Simulation summary

Calculations on O-site C (CO) in Na₄GeO₄ (#2) (2i site, fractional coordinates 0.35, 0.85, 0.93, growth regime where this defect forms most readily) with r2SCAN with HSE06 band edges (remark: further charges may be stable) yield a defect formation energy of the -2 charge state for EF at the valence band edge of 12.60 eV. Calculations on O-site F (FO) in La₆MoO₁₂ (#148) (18f (0.04, 0.18, 0.89), growth conditions giving the lowest defect formation energy) with r2SCAN with HSE06 band edges (remark: further charges may be stable) yield a defect formation energy of the +1 charge state for EF at the valence band edge of -2.48 eV and a defect formation energy of the 0 charge state for EF at the valence band edge of 0.18 eV. Calculations on O-site Cl (ClO) in ScO₂ (#12) (4i site at (0.4, 0, 0.55), in equilibrium with the host's decomposition products) with r2SCAN with HSE06 band edges yield a defect formation energy of the +1 charge state for EF at the valence band edge of 2.22 eV, a defect formation energy of the 0 charge state for EF at the valence band edge of 4.95 eV and a defect formation energy of the -1 charge state for EF at the valence band edge of 7.80 eV. Calculations on Cd-site Li (LiCd) in CsYCdSe₃ (#63) (Δμ at the growth limit of lowest defect ΔHf) with r2SCAN+rVV10 with HSE06 band edges (remark: further charges may be stable) yield a defect formation energy of the +1 charge state for EF at the valence band edge of 1.11 eV, a defect formation energy of the 0 charge state for EF at the valence band edge of 0.67 eV and a defect formation energy of the -1 charge state for EF at the valence band edge of 1.20 eV.